Computed values

According to a mean-field microkinetic model on optB88-vdW//rev-vdW-DF2 (worse than guessing on published processes), thermally activated (plasma-free) ALD of CoSi on CoSi(100) exposing both Co and Si, half-cycles in the order CoCl2, SiH2Cl2 (doses: 10 Pa for 2 s then 100 Pa for 10 s, with 5 s purges) (remark: this model missed its lab check; growth from the precursor alone may be false; some by-products' volatility is assumed; unlimited, CVD-like growth from an endless supply of gas, off the film's composition; the amount may depend on the film's assumed reach) has a net Co growth per cycle (400 °C) of 33 atoms/nm² and a net Si growth per cycle (400 °C) of 65 atoms/nm².
According to a mean-field microkinetic model on rev-vdW-DF2 (worse than guessing on published processes), thermally driven ALD of CoSi2 on (111)-oriented, Si-terminated CoSi2 with [Co(acac)2] pulsed first, SiCl4 second and H2 third (doses: 10 Pa for 2 s then 100 Pa for 10 s then 100 Pa for 10 s, with 5 s purges, acac: acetylacetonate) (remark: this model missed its lab check; growth from the precursor alone may be false; the model has no sink for the precursor's carbon, so any that stays limits growth; saturation is unsure, as dense layers rebuild the surface; self-limited growth, off the film's composition, with solid SiO2 favoured) has a net Co growth per cycle (400 °C) of 2.3 atoms/nm² and a net Si growth per cycle (400 °C) of 0.031 atoms/nm².